Q: What does r²SCAN give for Ca2SnN (Cmcm)?
A: The plasma energy is 4.12 eV, the rms electron group velocity at E_F is 9.00 ×10⁵ m/s, the bulk resistivity × electron mean free path is 29.6 ×10⁻¹⁶ Ω m², the minimum plasma energy ħω_p is 0.38 eV, the maximum plasma frequency is 6.49 eV and the ρλ along the most favorable axis is 13.1 ×10⁻¹⁶ Ω m².

Q: What does r2SCAN+rVV10 give for BaSn4Te5 (Immm)?
A: The convex hull distance ΔE_hull is 51 meV per atom, the crystal binding energy relative to isolated atoms is 3.46 eV per atom, the crystallographic density D_x is 6.07 g/cc and the formation enthalpy with spin-orbit coupling is -0.587 eV per atom.